First-principles data

[r²SCAN] MgCu2Ge (space group #225): average DOS within approximately ±0.2 eV of the Fermi level = 0.216 states/eV per atom, avg. Fermi velocity v_F = 7.443 10⁵ m/s
[PBE] YRh2 (space group #227): average DOS within approximately ±0.2 eV of the Fermi level = 0.598 states/eV per atom
[vdW-DF-cx] CuAu-type NbIr: average DOS within approximately ±0.2 eV of the Fermi level = 0.802 states/eV per atom, avg. Fermi velocity v_F = 6.266 10⁵ m/s, orientationally averaged unscreened plasma frequency = 7.928 eV, intraband plasma frequency ω_p (E ∥ ab) = 7.983 eV, Drude plasma energy ħω_p along the c axis = 7.818 eV, ⟨ρλ⟩ (orientational average) = 5.746 10⁻¹⁶ Ω m²
[AM05] 9R elemental lithium (space group #166), +2.25% shear strain between [11-20] and [0001]: average DOS within approximately ±0.2 eV of the Fermi level = 0.503 states/eV per atom, avg. Fermi velocity v_F = 7.708 10⁵ m/s
[WC] delta-Al3Ni2, +3% uniaxial strain along [0001]: average DOS within approximately ±0.2 eV of the Fermi level = 0.262 states/eV per atom
[r²SCAN] A15 Mo3Al: average DOS within approximately ±0.2 eV of the Fermi level = 0.431 states/eV per atom
[optB86b-vdW] B2 cobalt monoaluminide, +2% uniaxial strain along [001], other dimensions held: average DOS within approximately ±0.2 eV of the Fermi level = 0.441 states/eV per atom, orientationally averaged unscreened plasma frequency = 3.981 eV, intraband plasma frequency ω_p (E ∥ ab) = 3.890 eV, Drude plasma energy ħω_p along the c axis = 4.158 eV, ⟨ρλ⟩ (orientational average) = 16.62 10⁻¹⁶ Ω m², (ρλ)_ab = 18.43 10⁻¹⁶ Ω m²
[LDA] Al2PSb (space group R3m), on the lattice of Al2PAs: average DOS within approximately ±0.2 eV of the Fermi level = 0.070 states/eV per atom